Computed values

Calculations on a C atom (bonded to H, 2 C and Ru; one of 5 alike) of intact adsorbed (2,4-dimethylpentadienyl)(ethylcyclopentadienyl)ruthenium on dried a-SiO2 with strained, exposed Si atoms and 1.4 free OH groups per nm² (0.69 nm⁻² coverage) with r2SCAN ΔSCF on r2SCAN+rVV10 geometries (remark: not checked against measurements; one small patch, and a learned potential made the glass; the surface is metastable, as it has a lower form) yield a core-level C 1s binding-energy shift (relative to C bonded to H, 2 C and Ru in gaseous Ru(EtCp)(dmpd), 1.42, 1.43 and 2.20 Å from its heavy neighbours) of 1.99 eV, an initial-state part of the C 1s shift (relative to C bonded to H, 2 C and Ru in gaseous Ru(EtCp)(dmpd), 1.42, 1.43 and 2.20 Å from its heavy neighbours) of 2.50 eV and a final-state (screening) part of the C 1s shift (relative to C bonded to H, 2 C and Ru in gaseous Ru(EtCp)(dmpd), 1.42, 1.43 and 2.20 Å from its heavy neighbours) of -0.51 eV.